DFT results

Crystal, Symmetry, System, Theory, Remark, Result
beta′-AgCd, -, "neutral point defect Vac_{Cd}, 32-atom cell", DFT-r2SCAN, -, density of states within about 0.4 eV of the Fermi level 0.277 states/eV per atom
Nb2O6PbSr, No. 225, "point defect Sb_{Pb}, 1 in 4", DFT (LDA), doubtful: the cell's symmetry or starting geometry may have kept it from a lower structure, density of states within about 0.4 eV of the Fermi level 0.358 states/eV per atom
C15 ZrZn2, Fd-3m, "Y substituting for Zr, 1 in 8", DFT (LDA), -, density of states within about 0.4 eV of the Fermi level 0.950 states/eV per atom
IrIn2, Fddd, -, DFT-PBE, -, density of states within about 0.4 eV of the Fermi level 0.543 states/eV per atom
GeMnNi, No. 194, "point defect Al_{Ge}, under -2% of biaxial strain in the (0001) plane (on the ordered crystal's own axes), 8.33% Al", DFT-PBE, -, density of states within about 0.4 eV of the Fermi level 0.671 states/eV per atom; spin polarisation near the Fermi level -17.84 %; net spin moment of the cell 33.08 μB; largest spin moment on one atom 2.767 μB
C3Hf4N, No. 221, -, DFT-r2SCAN, -, density of states within about 0.4 eV of the Fermi level 0.175 states/eV per atom
CuMgO6Zn4, No. 156, -, DFT-PBE, doubtful, density of states within about 0.4 eV of the Fermi level 0.247 states/eV per atom; spin polarisation near the Fermi level -31.68 %
Al4CuPt, No. 97, "neutral point defect Vac_{Al}, 24-atom cell", DFT-PBEsol, -, density of states within about 0.4 eV of the Fermi level 0.380 states/eV per atom
ordered Sn0.5Ge0.5Se2, No. 14, -, DFT-r2SCAN, -, density of states within about 0.4 eV of the Fermi level 0.194 states/eV per atom
Co7Ir3, No. 156, -, DFT-r2SCAN, -, density of states within about 0.4 eV of the Fermi level 0.924 states/eV per atom; spin polarisation near the Fermi level -37.81 %; largest spin moment on one atom 1.975 μB
tetragonal perovskite AgCsF3, -, "point defect O_{F} (5-fold site), 16.7% O", optB86b-vdW, -, density of states within about 0.4 eV of the Fermi level 0.470 states/eV per atom
Ba2Cu3LuO6, No. 123, "neutral point defect Vac_{Cu} (4-fold site), 48-atom cell", DFT-PBEsol, -, density of states within about 0.4 eV of the Fermi level 0.419 states/eV per atom
Pb5Sb, R32, "neutral Pb-on-Sb antisite, 24-atom cell", optB88-vdW, -, density of states within about 0.4 eV of the Fermi level 0.535 states/eV per atom
ordered Ta0.5Nb0.5WS4, No. 44, "neutral point defect Vac_{W}, 24-atom cell", PBE+D3(BJ), -, density of states within about 0.4 eV of the Fermi level 0.507 states/eV per atom
AuPd, No. 166, "neutral point defect O_{i}, 32-atom cell", PBE+rVV10L, -, density of states within about 0.4 eV of the Fermi level 0.657 states/eV per atom
N6NbTa5, No. 6, "neutral point defect Nb_{Ta} (site 3 of 5), 24-atom cell", r²SCAN+rVV10, doubtful, density of states within about 0.4 eV of the Fermi level 0.104 states/eV per atom
CoP3, No. 204, -, DFT-PBEsol, doubtful, density of states within about 0.4 eV of the Fermi level 0.046 states/eV per atom
ScRh3B, R-3m, -, optB88-vdW, -, density of states within about 0.4 eV of the Fermi level 0.529 states/eV per atom
Ni3Pt3Sb2, No. 115, -, DFT-PBE, -, density of states within about 0.4 eV of the Fermi level 0.829 states/eV per atom
GaInPt, No. 216, "neutral point defect Pt_{Ga}, 24-atom cell", DFT-PBEsol, -, density of states within about 0.4 eV of the Fermi level 0.365 states/eV per atom
Ga4Al3BN4As4, P3m1, "Se substituting for As (next to 3 Al and 1 Ga), 1 in 8", revPBE, -, density of states within about 0.4 eV of the Fermi level 0.098 states/eV per atom
HfTiN, Pmn21, -, DFT-PBE, -, density of states within about 0.4 eV of the Fermi level 0.501 states/eV per atom
TaWS4, P-6m2, "Nb substituting for W, 1 in 4", SCAN, -, density of states within about 0.4 eV of the Fermi level 0.423 states/eV per atom
HfN5NbZr3, No. 8, "neutral point defect Vac_{N} (next to 1 Hf and 5 Zr), 30-atom cell", DFT-PBE, -, density of states within about 0.4 eV of the Fermi level 0.353 states/eV per atom
PtSeTe, No. 156, "neutral point defect Pt_{Se}, 27-atom cell", DFT-PBEsol, -, density of states within about 0.4 eV of the Fermi level 0.305 states/eV per atom
ordered PdTeSe0.5S0.5, No. 156, "point defect N_{Se} (site 2 of 2), 1 in 6", DFT (LDA), -, density of states within about 0.4 eV of the Fermi level 0.468 states/eV per atom
AuPt, No. 123, -, SCAN, doubtful, density of states within about 0.4 eV of the Fermi level 0.757 states/eV per atom
HfNbV2O8, Pmmm, -, PBE+U, -, density of states within about 0.4 eV of the Fermi level 0.163 states/eV per atom; spin polarisation near the Fermi level 89.66 %; largest spin moment on one atom 1.560 μB
epsilon-CW2, -, "neutral point defect C_{i}, 27-atom cell", DFT-PBEsol, -, density of states within about 0.4 eV of the Fermi level 0.561 states/eV per atom
Sn5Ge11, Pmm2, -, RPBE+D3, -, density of states within about 0.4 eV of the Fermi level 0.058 states/eV per atom
AsGa4In2Sb5, No. 6, "neutral point defect Vac_{Ga} (site 3 of 4), 24-atom cell", DFT-PBEsol, -, density of states within about 0.4 eV of the Fermi level 0.204 states/eV per atom
Hf2N3Nb, No. 71, "neutral point defect Vac_{N} (site 1 of 2), 30-atom cell", DFT (LDA), -, density of states within about 0.4 eV of the Fermi level 0.327 states/eV per atom